First-principles data

| Formula | System | Functional | Remark | log10 of the site-normalized net reaction rate in s⁻¹ at 150 °C, with competing channels neglected | log10 of the site-normalized net reaction rate in s⁻¹ at 250 °C, with competing channels neglected | log10 of the site-normalized net reaction rate in s⁻¹ at 350 °C, with competing channels neglected |
|---|---|---|---|---|---|---|
| clean (110) surface of tungsten | reaction [C5H14NSi]* + Hf(MeCp)2Me(OMe) → Me* + [C5H14NSi]Hf(MeCp)2(OMe)* (Hf(MeCp)2Me(OMe) = methoxo(methyl)bis(methylcyclopentadienyl)hafnium) at a full inhibitor layer of (dimethylamino)trimethylsilane (bound by SiMe3(NMe2) → SiC5H14N* + ½ H2; 2.0 per nm²), cell footprint 1.48 nm², gas pressure set to 10 Pa | transition-state theory on r2SCAN+rVV10 | not checked against measurements; from a constrained structure, not a true saddle; other bonds change too; with estimated vibrations | -21.5 | -18.4 | -16.4 |
| amorphous SiO2 with 4.1 OH per nm² | reaction O-H* + HfCp(OMe)3 → O-Hf(C5H5)(OMe)2* + MeOH (HfCp(OMe)3 = (cyclopentadienyl)trimethoxohafnium) at a full inhibitor layer of acetic acid (bound by AcOH + OH* → C2H3O2* + H2O; 3.4 per nm²), 1.45 nm² cell, gas at 10 Pa | transition-state theory on r2SCAN+rVV10 | not checked against measurements; one patch of a glass that a learned potential made; the slab has a lower form; with estimated vibrations | -1.7 | -2.5 | -3.1 |